[HSE06] oxygen vacancy with incorporated hydrogen near the interface of amorphous HfO2 on amorphous SiO2, model 2, 0.3 Å deep in a-HfO2, measured from interface 1 (remark: one site in one model; shallow levels aren't counted; the passivant doesn't stay bonded at the defect): stable charge state at the a-HfO2 VBM = 3 e, stable charge state with the Fermi level at the conduction band minimum of a-HfO2 = -1 e